Formula	Symmetry	Functional	Remark	ΔE<sub>mix</sub> vs. Immm RuP and Immm FeP [meV/atom]
FeRu3P4	C2	r²SCAN	doubtful: the cell and its end members may not have kept one structure	22.55